r²SCAN gives Bi24O37 (space group No. 1) a shear modulus of 32 GPa and a Young's modulus of 76 GPa.